DFT-LDA run on TiFeCoGa (F-43m), neutral Fe-on-Co antisite, 32-atom cell, from the pure elements (remark: doubtful: it includes the strain energy of another functional's geometry) finished: defect formation energy = 0.19 eV
DD-RSH-CAM run on TiSn3S6Se2 (P-3m1), neutral Vac_S (site 3 of 3), 36-atom cell finished: calculated highest occupied to lowest unoccupied eigenvalue gap = 0.479 eV, total magnetic moment per cell = 2 Bohr magnetons, maximum local spin moment = 0.564 Bohr magnetons
r2SCAN meta-GGA run on cubic perovskite RbCaH3, Y_Ca, 1 in 8 (remark: doubtful) finished: total magnetic moment per cell = 0.333 Bohr magnetons, maximum local spin moment = 0.053 Bohr magnetons
DFT (PBEsol) run on La4N2O3 (C2/m) finished: min. optical phonon freq. at Γ (imag. as negative) = 67.39 cm^-1
r2SCAN meta-GGA run on RbLiCd3O4 (Cm) finished: me* = 0.26 m0
HSE06 hybrid DFT run on Ga5AlAs5Sb (Pm), neutral Al_Ga (site 1 of 5), 24-atom cell, from the pure elements (remark: doubtful: it includes the strain energy of another functional's geometry) finished: defect formation energy = -0.24 eV
PET-OMat-S (machine-learned potential) run on Ge8SSe2Te5 (Pm), neutral Se_Te (site 5 of 5), 32-atom cell, from the pure elements finished: defect formation energy = -0.22 eV
DFT-LDA run on Ga4Se3S (Cm), sheet, 1 layer (remark: doubtful) finished: direction-averaged hole mass mh (harmonic mean) = 2.801 m0
HSE06 hybrid DFT run on Mg2RuIn (P63/mmc), (0001) surface, 8.3 Å film finished: near-Fermi-level density of states (DOS, window half-width ≈ 0.2 eV) = 0.467 states/eV per atom
r2SCAN meta-GGA run on CaMg5As4 (P-3m1) finished: direction-averaged hole mass mh (harmonic mean) = 0.270 m0
DFT (PBEsol) run on ZrSn3S4Se4 (C2/m) finished: near-Fermi-level density of states (DOS, window half-width ≈ 0.4 eV) = 0.196 states/eV per atom
r2SCAN meta-GGA run on CaYS2 (P6_3/mmc), (11-20) surface, 5.8 Å film finished: mean NN distance = 2.687 Å, height difference between the highest and lowest nuclei in the film = 3.929 Å, shortest interatomic distance d_min = 2.646 Å
OFR2 run on Zr2Si (I4/mcm), Ni_Zr, 1 in 16 finished: near-Fermi-level density of states (DOS, window half-width ≈ 0.4 eV) = 0.680 states/eV per atom
MACE-MPA-0 (machine-learned potential) run on AgInSeTe (R3m) (remark: without LO-TO splitting) finished: maximum zone-center phonon frequency (no LO-TO splitting) = 169 cm^-1
r2SCAN meta-GGA run on BaPtAl2 (Cmcm), (001) surface, 14.6 Å film finished: γ_surf = 1.00 J/m²
PET-OMat-S (machine-learned potential) run on La2PdN2 (I4/mmm) finished: C44 = 31.30 GPa, Voigt-Reuss-Hill Poisson ratio ν_VRH = 0.283, longitudinal wave velocity of the polycrystalline aggregate = 4.699 km s⁻¹, polycrystalline transverse sound velocity = 2.584 km s⁻¹, Debye temperature ΘD from the average sound velocity = 327.1 K
DFT-LDA run on CaCu3Si2Ge2O12 (C2/m) finished: calculated band gap = 0.64 eV
r²SCAN+D3(BJ) run on YBiO4 (P2/c), (001) surface, 5.4 Å film finished: γ_surf = 1.27 J/m²
DFT (PBEsol) run on La3IrNi2Zn3, (10-10) film, about 12 Å thick (on the ordered crystal's own axes), with Ce for the outermost La finished: near-Fermi-level density of states (DOS, window half-width ≈ 0.2 eV) = 1.502 states/eV per atom, spin polarization near the Fermi level = 45.25 %, maximum local spin moment = 0.621 Bohr magnetons
SCAN run on Cs2KInF4 (Cm) finished: calculated band gap = 3.48 eV
r2SCAN meta-GGA run on A15 V3Ge (Pm-3n), Rh substituting for V, 1 in 24 finished: near-Fermi-level density of states (DOS, window half-width ≈ 0.4 eV) = 1.022 states/eV per atom
EV93 run on La3Pt3Ge (P-1), (010) surface, 10.9 Å film finished: calculated band gap = 0.00 eV
HSE06+D3(BJ) run on HfSTe (P2_1/m), Br_S, 1 in 8 (remark: doubtful: it includes the strain energy of another functional's geometry) finished: substitution energy E_sub = 0.63 eV
SevenNet-l3i5 (machine-learned potential) run on Co3Zn (R-3m), (11-20) surface, 7.5 Å film finished: γ_surf = 2.05 J/m²